Relaxed structures from a DFT study of these cases:
- the reaction C2H5S2* → C2H5S* + S* at a full inhibitor layer of 1,2-ethanedithiol (bound by ethanedithiol → C2H5S2* + ½ H2; 6.1 per nm²) on bare Cu(111)
- the reaction C2H5S2* → C2H4S + SH* at a full inhibitor layer of 1,2-ethanedithiol (bound by ethanedithiol → C2H5S2* + ½ H2; 6.1 per nm²) on bare Cu(111)

They can include metastable forms and reference structures, such as a clean host or a free molecule. Learned potentials proposed many of the starting structures, and made any amorphous part.

A slab (C18Cu108H45S18), relaxed in r2SCAN+rVV10 with the first 54 atoms held:
189
Lattice="13.0813 0 0 -6.5407 11.3288 0 0 0 27.5" pbc="T T F"
Cu 2.907 0 6
Cu 7.267 0 6
Cu 11.628 0 6
Cu 0.727 1.259 6
Cu 5.087 1.259 6
Cu 9.448 1.259 6
Cu -1.454 2.518 6
Cu 2.907 2.518 6
Cu 7.267 2.518 6
Cu 0.727 3.776 6
Cu 5.087 3.776 6
Cu 9.448 3.776 6
Cu -1.454 5.035 6
Cu 2.907 5.035 6
Cu 7.267 5.035 6
Cu -3.634 6.294 6
Cu 0.727 6.294 6
Cu 5.087 6.294 6
Cu -1.454 7.553 6
Cu 2.907 7.553 6
Cu 7.267 7.553 6
Cu -3.634 8.811 6
Cu 0.727 8.811 6
Cu 5.087 8.811 6
Cu -5.814 10.07 6
Cu -1.453 10.07 6
Cu 2.907 10.07 6
Cu 1.454 0 8.055
Cu 5.814 0 8.055
Cu 10.174 0 8.055
Cu -0.727 1.259 8.055
Cu 3.634 1.259 8.055
Cu 7.994 1.259 8.055
Cu 1.454 2.518 8.055
Cu 5.814 2.518 8.055
Cu 10.174 2.518 8.055
Cu -0.727 3.776 8.055
Cu 3.634 3.776 8.055
Cu 7.994 3.776 8.055
Cu -2.907 5.035 8.055
Cu 1.454 5.035 8.055
Cu 5.814 5.035 8.055
Cu -0.727 6.294 8.055
Cu 3.634 6.294 8.055
Cu 7.994 6.294 8.055
Cu -2.907 7.553 8.055
Cu 1.454 7.553 8.055
Cu 5.814 7.553 8.055
Cu -5.087 8.811 8.055
Cu -0.727 8.811 8.055
Cu 3.634 8.811 8.055
Cu -2.907 10.07 8.055
Cu 1.454 10.07 8.055
Cu 5.814 10.07 8.055
Cu 10.909 1.239 10.116
Cu 2.181 1.257 10.098
Cu 6.536 1.269 10.093
Cu 0.003 2.495 10.096
Cu 4.355 2.504 10.094
Cu 8.713 2.492 10.082
Cu 2.17 3.768 10.135
Cu 6.522 3.771 10.131
Cu 10.901 3.757 10.117
Cu 0.002 5.033 10.101
Cu 4.354 5.045 10.095
Cu 8.729 5.017 10.117
Cu -2.178 6.271 10.095
Cu 2.176 6.278 10.097
Cu 6.531 6.267 10.083
Cu -0.007 7.543 10.131
Cu 4.34 7.547 10.134
Cu 8.718 7.532 10.115
Cu -2.178 8.809 10.094
Cu 2.177 8.82 10.094
Cu 6.545 8.791 10.115
Cu -4.359 10.049 10.089
Cu 4.352 10.044 10.085
Cu -0.004 10.055 10.094
Cu -2.188 11.321 10.13
Cu 2.161 11.324 10.131
Cu 6.538 11.309 10.119
Cu 7.251 0.026 12.147
Cu 9.476 1.239 12.145
Cu 0.739 1.262 12.143
Cu 5.091 1.306 12.138
Cu 9.475 3.724 12.143
Cu 0.739 3.752 12.146
Cu 5.075 3.803 12.145
Cu -1.441 5.042 12.143
Cu 7.294 5.017 12.147
Cu 2.911 5.072 12.146
Cu -1.432 7.531 12.134
Cu 7.291 7.496 12.142
Cu -3.622 8.818 12.127
Cu 0.734 8.852 12.137
Cu -3.616 11.304 12.134
Cu 5.11 11.271 12.15
Cu 11.654 2.409 12.159
Cu 2.908 2.453 12.155
Cu 7.226 2.558 12.16
Cu 0.733 6.231 12.161
Cu 9.471 6.19 12.162
Cu 5.043 6.333 12.165
Cu 2.89 7.575 12.151
Cu 5.11 8.792 12.152
Cu -1.448 10.004 12.152
Cu 7.288 9.956 12.15
Cu 2.861 10.11 12.161
S 8.638 2.531 13.938
S -0.756 3.736 13.912
S 3.597 3.679 13.93
S 6.456 6.312 13.947
S -2.907 7.502 13.894
S 1.395 7.467 13.938
S -5.102 11.249 13.891
S -0.805 11.261 13.92
S 4.258 10.072 13.951
H 10.551 0.842 15.124
H 5.332 2.473 15.123
H 8.36 4.612 15.135
H 6.169 8.402 15.13
H 0.938 10.096 15.127
H 2.939 6.104 15.208
H 3.445 7.812 15.183
H 7.851 7.82 15.219
H 12.208 0.204 15.257
H 7.614 0.533 15.31
H 3.258 0.65 15.299
H 1.046 2.908 15.291
C 4.797 3.405 15.325
C 8.968 3.724 15.323
H 10.026 3.989 15.267
H 5.501 4.241 15.296
H 0.973 4.68 15.308
H -1.273 6.397 15.281
C 2.598 7.136 15.321
C 6.802 7.53 15.308
H -1.086 8.158 15.342
H -3.465 10.216 15.326
C 0.382 11.016 15.327
C 4.607 11.278 15.322
C 0.379 3.768 15.382
C -1.81 7.342 15.381
C -4.004 11.165 15.38
H 1.08 0.868 16.579
H 3.341 2.503 16.639
H 7.548 2.783 16.649
C 8.61 3.043 16.627
C 4.017 3.361 16.621
C -0.459 3.728 16.641
H -3.418 6.578 16.594
C 6.494 6.855 16.629
C -2.684 7.389 16.613
C 1.892 7.384 16.639
H -1.099 10.102 16.603
C 4.245 10.627 16.642
C -0.411 10.95 16.615
C -4.869 11.278 16.617
H -1.053 2.812 16.704
H 3.406 4.256 16.749
H -1.145 4.579 16.671
H 5.436 6.587 16.686
H -3.233 8.332 16.664
H 1.557 8.421 16.699
H -5.565 10.439 16.7
H 3.18 10.385 16.676
H 5.525 0.515 16.768
H 9.188 2.129 16.774
H 7.091 5.95 16.763
H 1.016 6.745 16.763
H 4.807 9.707 16.811
S 11.049 0.408 18.066
S 5.07 3.142 18.092
S 8.857 4.113 18.084
H 5.608 4.376 18.083
S 2.989 7.141 18.076
S 6.774 7.937 18.072
H -1.035 8.237 18.146
S 0.652 10.725 18.082
S 2.634 0.07 18.161
H 12.367 0.183 18.218
H 1.08 2.688 18.162
S 0.518 3.911 18.17
H 10.174 3.89 18.239
S -1.78 7.116 18.171
H 8.087 7.681 18.214
H 7.394 0.701 18.335
H 2.69 5.843 18.273
H -3.639 10.087 18.3

A slab (C16Cu108H41S17), relaxed in r2SCAN+rVV10 with the first 54 atoms held:
182
Lattice="13.0813 0 0 -6.5407 11.3288 0 0 0 27.5" pbc="T T F"
Cu 2.907 0 6
Cu 7.267 0 6
Cu 11.628 0 6
Cu 0.727 1.259 6
Cu 5.087 1.259 6
Cu 9.448 1.259 6
Cu -1.454 2.518 6
Cu 2.907 2.518 6
Cu 7.267 2.518 6
Cu 0.727 3.776 6
Cu 5.087 3.776 6
Cu 9.448 3.776 6
Cu -1.454 5.035 6
Cu 2.907 5.035 6
Cu 7.267 5.035 6
Cu -3.634 6.294 6
Cu 0.727 6.294 6
Cu 5.087 6.294 6
Cu -1.454 7.553 6
Cu 2.907 7.553 6
Cu 7.267 7.553 6
Cu -3.634 8.811 6
Cu 0.727 8.811 6
Cu 5.087 8.811 6
Cu -5.814 10.07 6
Cu -1.453 10.07 6
Cu 2.907 10.07 6
Cu 1.454 0 8.055
Cu 5.814 0 8.055
Cu 10.174 0 8.055
Cu -0.727 1.259 8.055
Cu 3.634 1.259 8.055
Cu 7.994 1.259 8.055
Cu 1.454 2.518 8.055
Cu 5.814 2.518 8.055
Cu 10.174 2.518 8.055
Cu -0.727 3.776 8.055
Cu 3.634 3.776 8.055
Cu 7.994 3.776 8.055
Cu -2.907 5.035 8.055
Cu 1.454 5.035 8.055
Cu 5.814 5.035 8.055
Cu -0.727 6.294 8.055
Cu 3.634 6.294 8.055
Cu 7.994 6.294 8.055
Cu -2.907 7.553 8.055
Cu 1.454 7.553 8.055
Cu 5.814 7.553 8.055
Cu -5.087 8.811 8.055
Cu -0.727 8.811 8.055
Cu 3.634 8.811 8.055
Cu -2.907 10.07 8.055
Cu 1.454 10.07 8.055
Cu 5.814 10.07 8.055
Cu 10.896 1.237 10.13
Cu 2.181 1.258 10.102
Cu 6.537 1.268 10.092
Cu 0.006 2.49 10.097
Cu 4.352 2.505 10.093
Cu 8.715 2.492 10.076
Cu 2.165 3.766 10.142
Cu 6.528 3.767 10.141
Cu 10.91 3.754 10.102
Cu 0.002 5.032 10.103
Cu 4.354 5.044 10.095
Cu 8.724 5.026 10.11
Cu -2.178 6.269 10.098
Cu 2.177 6.277 10.097
Cu 6.528 6.268 10.084
Cu -0.007 7.54 10.131
Cu 4.342 7.546 10.136
Cu 8.716 7.533 10.114
Cu -2.179 8.807 10.091
Cu 2.176 8.817 10.092
Cu 6.544 8.791 10.115
Cu 4.351 10.043 10.084
Cu -4.36 10.052 10.087
Cu -0.003 10.054 10.092
Cu -2.187 11.32 10.129
Cu 2.161 11.326 10.131
Cu 6.536 11.311 10.12
Cu 7.244 0.015 12.14
Cu 5.097 1.312 12.129
Cu 9.48 3.746 12.083
Cu 5.084 3.8 12.14
Cu -1.439 5.04 12.147
Cu 2.912 5.061 12.148
Cu -1.433 7.527 12.136
Cu 7.288 7.498 12.147
Cu 2.894 7.571 12.148
Cu -3.627 8.82 12.119
Cu 0.734 8.844 12.135
Cu -1.453 9.995 12.143
Cu 7.289 9.962 12.148
Cu 2.857 10.117 12.147
Cu -3.612 11.308 12.135
Cu 0.738 1.263 12.153
Cu 9.452 1.265 12.185
Cu 11.652 2.41 12.151
Cu 2.907 2.464 12.167
Cu 7.263 2.561 12.172
Cu 0.72 3.75 12.162
Cu 7.302 5.02 12.151
Cu 0.736 6.225 12.161
Cu 9.469 6.202 12.17
Cu 5.047 6.327 12.173
Cu 5.114 8.791 12.155
Cu 5.103 11.274 12.151
S -0.857 3.727 13.933
S -2.904 7.51 13.901
S 1.405 7.456 13.933
S 4.244 10.043 13.931
S -0.788 11.242 13.901
S -5.095 11.278 13.897
S 8.6 2.369 14.035
S 3.627 3.659 13.951
S 6.459 6.297 13.955
H 9.305 3.515 14.259
H 5.786 3.906 15.042
H 10.762 0.841 15.096
H 5.188 2.235 15.128
H 6.127 8.392 15.117
H 0.934 10.076 15.145
H 1.034 2.937 15.221
C 4.913 3.284 15.248
H 2.918 6.08 15.222
H 3.459 7.778 15.174
H 7.826 7.863 15.192
H 3.143 0.949 15.292
H 0.904 4.704 15.267
H -1.335 6.29 15.265
C 2.6 7.12 15.322
C 6.787 7.541 15.298
H -1.026 8.033 15.329
H -3.315 10.504 15.324
C 4.659 11.197 15.326
H 5.746 11.283 15.333
C 2.554 0.034 15.382
H 7.527 0.508 15.423
C 0.343 3.772 15.353
C -1.804 7.269 15.372
C 0.334 10.964 15.355
C 1.698 0.017 16.627
H 0.996 0.856 16.627
C 4.325 3.581 16.61
H -3.43 6.605 16.615
C 6.513 6.887 16.636
C -2.651 7.372 16.62
C 1.899 7.397 16.635
H -1.124 9.914 16.55
H 3.027 10.575 16.602
C 4.118 10.62 16.618
C -0.519 10.824 16.595
H 5.333 0.334 16.699
H -0.965 2.738 16.75
C -0.432 3.686 16.651
H -1.167 4.491 16.719
H 4.075 4.64 16.697
H 5.471 6.569 16.703
H -3.154 8.342 16.666
H 1.568 8.437 16.682
H -5.435 10.429 16.698
H 3.411 3.015 16.791
H 7.144 6.011 16.8
H 1.022 6.76 16.77
H 4.494 9.612 16.802
S 5.502 3.209 17.957
S 6.702 8.042 18.036
S 11.094 0.329 18.053
H 7.456 0.616 18.123
H 1.237 2.738 18.086
S 0.625 3.934 18.115
S 2.994 7.181 18.075
H -0.882 8.112 18.066
H 8.046 8.061 18.061
H -3.246 10.374 18.147
S 0.47 10.675 18.116
S 2.651 0.226 18.169
H 2.765 5.864 18.232
S -1.727 7.071 18.163
H 4.99 2.005 18.271
H 5.718 11.049 18.336
